Simulation summary

crystal; space group; theory; computed smallest direct gap [eV]
Cu2GaBS4; #82; hybrid DFT (HSE06); 3.05